DFT results

Sc4PAsBi2 (space group P2/m), -3% biaxial strain in the (010) plane
functional: HSE
density of states within about 0.2 eV of the Fermi level: 0.148 states/eV per atom

S1 Se3 Sn1 Zr1 (space group Cm)
functional: LDA
density of states within about 0.2 eV of the Fermi level: 0.250 states/eV per atom

Co1 Ge2 (space group I4/mcm)
functional: WC
density of states within about 0.2 eV of the Fermi level: 0.439 states/eV per atom

TiVGe (space group I4/mmm)
functional: GGA-PBEsol
density of states within about 0.2 eV of the Fermi level: 0.577 states/eV per atom

Ti2Al2C3 (space group C2/m), +4.5% shear strain between [001] and [010]
functional: r²SCAN
density of states within about 0.2 eV of the Fermi level: 0.334 states/eV per atom
energy relative to the unstrained cell: 8.009 meV/atom
shear stress: 5.034 GPa

Al1 Ga2 N2 P1 (space group P3m1), at 20 GPa
functional: HSE
density of states within about 0.2 eV of the Fermi level: 0.065 states/eV per atom

Cr2 Gd1 Ge2 (space group I4/mmm), on the lattice of NpCr2Ge2
functional: PBEsol+U
density of states within about 0.2 eV of the Fermi level: 0.488 states/eV per atom
spin polarisation near the Fermi level: -11.51 %
largest spin moment on one atom: 6.915 μB

Br1 Co1 Fe1 P1 (space group Pmm2)
functional: rev-vdW-DF2
density of states within about 0.2 eV of the Fermi level: 0.696 states/eV per atom
mean Fermi velocity: 2.236 10⁵ m/s

Ir1 Ta2 (space group I4/mmm), +1% uniaxial strain along [001]
functional: r²SCAN
density of states within about 0.2 eV of the Fermi level: 0.914 states/eV per atom
mean Fermi velocity: 3.889 10⁵ m/s
energy relative to the unstrained cell: 1.052 meV/atom
uniaxial stress, positive in tension: 2.342 GPa

cubic Pt3Al, -2% biaxial strain in the (111) plane
functional: HSEsol
density of states within about 0.2 eV of the Fermi level: 0.478 states/eV per atom
mean Fermi velocity: 5.415 10⁵ m/s

NiAs-type ScTe, -2.4% uniaxial strain along [11-20], other dimensions held
functional: GGA-PBEsol
density of states within about 0.2 eV of the Fermi level: 0.789 states/eV per atom
energy relative to the unstrained cell: 4.963 meV/atom
uniaxial stress, positive in tension: -2.615 GPa

O1 Ti1 Zr3 (space group Pm-3m)
functional: SCAN
density of states within about 0.2 eV of the Fermi level: 0.830 states/eV per atom

Al1 Cu3 Pt4 (space group I4/mmm), +2% biaxial strain in the (001) plane, other dimensions held
functional: AM05
density of states within about 0.2 eV of the Fermi level: 0.395 states/eV per atom

Fe4Co2SiGe (space group P-4m2), +4.5% shear strain between [001] and [100]
functional: GGA-PBEsol
density of states within about 0.2 eV of the Fermi level: 0.438 states/eV per atom
spin polarisation near the Fermi level: 38.50 %
largest spin moment on one atom: 2.638 μB
energy relative to the unstrained cell: 10.15 meV/atom
shear stress: 6.653 GPa

Ag1 Bi1 Ni3 Pb2 (space group Cm)
functional: optPBE-vdW
density of states within about 0.2 eV of the Fermi level: 0.599 states/eV per atom

Cd1 O1 (space group Pm-3m), at 12 GPa
functional: HSE
density of states within about 0.2 eV of the Fermi level: 0.038 states/eV per atom

simple cubic Si, +1.5% biaxial strain in the (001) plane
functional: GGA-PBEsol
density of states within about 0.2 eV of the Fermi level: 0.433 states/eV per atom
mean Fermi velocity: 13.13 10⁵ m/s

CrRu3 (space group Pmmn)
functional: PBEsol+SOC
density of states within about 0.2 eV of the Fermi level: 0.994 states/eV per atom

Gd1 H3 (space group P63/mmc), +2% biaxial strain in the (0001) plane, other dimensions held
functional: GGA-PBEsol
density of states within about 0.2 eV of the Fermi level: 0.039 states/eV per atom
spin polarisation near the Fermi level: 34.41 %
largest spin moment on one atom: 6.801 μB
energy relative to the unstrained cell: 5.558 meV/atom
mean in-plane stress, positive in tension: 4.787 GPa

Ru (space group Pm-3n)
functional: WC
density of states within about 0.2 eV of the Fermi level: 1.374 states/eV per atom

Bi1 Ca1 In2 (space group P4/mmm)
functional: GGA-PBEsol
density of states within about 0.2 eV of the Fermi level: 0.461 states/eV per atom
shear modulus (Hill average): 12.92 GPa
Young's modulus (Hill average): 35.06 GPa
elastic constant C11: 57.06 GPa
elastic constant C12: 39.79 GPa
elastic constant C13: 30.81 GPa

Ir4 Ni5 Ru1 (space group P3m1)
functional: AM05
density of states within about 0.2 eV of the Fermi level: 1.557 states/eV per atom
spin polarisation near the Fermi level: -27.01 %
largest spin moment on one atom: 0.646 μB

Ba1 Mn4 P4 Y1 (space group P4/mmm), at 3 GPa
functional: PBEsol+SOC
density of states within about 0.2 eV of the Fermi level: 0.470 states/eV per atom
largest spin moment on one atom: 1.725 μB
largest orbital moment on one atom, in size: 0.021 μB

rutile VO2 (space group P42/mnm), +3% uniaxial strain along [110], other dimensions held
functional: r²SCAN
density of states within about 0.2 eV of the Fermi level: 0.476 states/eV per atom
spin polarisation near the Fermi level: 100 %
largest spin moment on one atom: 1.187 μB
energy relative to the unstrained cell: 12.47 meV/atom
uniaxial stress, positive in tension: 13.27 GPa